TM gives Al$_4$Ni$_2$IrPt (space group Amm2) (remark: doubtful: it includes the strain energy of another functional's geometry) an E$_f$ of -0.8 eV per atom. PBEsol gives RuTaN (space group P4/nmm) an E$_f$ of -0.7 eV per atom. PBEsol gives V2Al (space group Cmcm) an E$_f$ of -0.1 eV per atom. OFR2 gives FeRu$_2$Ti$_3$ (space group P4/mmm) (remark: doubtful: it includes the strain energy of another functional's geometry) an E$_f$ of -0.7 eV per atom. AM05 gives bismuth sodium titanate (NaBiTi$_2$O$_6$) (space group P4mm) (remark: doubtful: it relaxed to a cell whose proportions differ from the given one's by over 8%) an E$_f$ of -2.6 eV per atom. vdW-DF2 gives In$_6$BP$_2$Sb$_5$ (space group R3m) (remark: doubtful: it includes the strain energy of another functional's geometry) an E$_f$ of 0.2 eV per atom. r2SCAN+D4+SOC predicts that C$_2$H$_{12}$Ga$_2$N$_2$ (space group P2$_1$/c) has an E$_f$ of -0.1 eV per atom. PBEsol predicts that InLaS$_2$ (space group R-3m) has an E$_f$ of -1.4 eV per atom. LDA predicts that Cr$_2$Te$_2$BrI (space group Pmm2) (spins ferromagnetic) (remark: doubtful: it includes the strain energy of another functional's geometry) has an E$_f$ of -0.4 eV per atom. HSE06 gives RuIn3 (space group P42/mnm) an E$_f$ of -0.3 eV per atom. MACE-MPA-0 (machine-learned potential) predicts that ZnNi$_8$ (space group I4/mmm) has an E$_f$ of 0.0 eV per atom. HSE06 predicts that AuTi$_5$ (space group C2/m) (remark: doubtful: it includes the strain energy of another functional's geometry) has an E$_f$ of -0.1 eV per atom. r2SCAN predicts that NiTl$_2$H$_4$ (space group I4/mmm) has an E$_f$ of 0.2 eV per atom. LDA gives Mo$_3$Ba$_6$O$_{14}$ (space group P3) (remark: doubtful: it includes the strain energy of another functional's geometry) an E$_f$ of -2.9 eV per atom. PBEsol gives FeCo2Ir2ZnGa2 (space group P4mm) an E$_f$ of -0.3 eV per atom. PBEsol predicts that Ti$_6$Ta (space group I4/mmm) has an E$_f$ of 0.1 eV per atom. PBEsol gives Co8RhIr (space group P3m1) an E$_f$ of 0.1 eV per atom. PBEsol predicts that GaBPAs (space group Pmm2) has an E$_f$ of -0.1 eV per atom. PBEsol predicts that MoNb$_3$Ti$_2$C$_4$ (space group P3m1) has an E$_f$ of -0.4 eV per atom. MACE-MPA-0 (machine-learned potential) predicts that Ta$_3$HfSiC$_2$ (space group Cmcm) has an E$_f$ of -0.6 eV per atom. AM05 predicts that CdPb4Se3Te2 (space group Cm) has an E$_f$ of -0.5 eV per atom. r2SCAN gives RhW (space group Amm2) an E$_f$ of 0.0 eV per atom. LDA gives In$_3$Ti$_2$ (space group P4/m) an E$_f$ of -0.2 eV per atom. vdW-DF2 gives CaS2O7 (space group P-1) (remark: doubtful: it includes the strain energy of another functional's geometry) an E$_f$ of -1.8 eV per atom. PBEsol predicts that AlIn$_5$P$_3$Sb$_3$ (space group Amm2) has an E$_f$ of 0.0 eV per atom. PET-OMAD-S (machine-learned potential) gives Pt$_2$HfNbTe$_8$ (space group C2/m) (remark: doubtful: it includes the strain energy of another functional's geometry) an E$_f$ of -0.5 eV per atom. MACE-MPA-0 (machine-learned potential) gives W$_2$NbHfSi$_2$ (space group Amm2) an E$_f$ of -0.2 eV per atom. PET-OMat-S (machine-learned potential) gives Hg$_2$Pb$_3$Se$_2$Te$_3$ (space group R3m) an E$_f$ of -0.3 eV per atom. LDA gives BeCdMg$_3$SeTe$_4$ (space group Cm) (remark: doubtful: it includes the strain energy of another functional's geometry) an E$_f$ of -0.7 eV per atom. r2SCAN predicts that Pb$_2$TlKBr$_6$ (space group R3) has an E$_f$ of -1.3 eV per atom. r2SCAN+SOC gives Zn$_2$Au$_3$Cu$_3$Ba$_8$ (space group P1) (remark: doubtful: it includes the strain energy of another functional's geometry) an E$_f$ of -0.3 eV per atom. PBEsol predicts that PbRhHf (space group Pnma) has an E$_f$ of -0.3 eV per atom.